Calculated properties

According to r2SCAN+rVV10, Cs6SI4 in R-3c has an incompressibility of 10 GPa.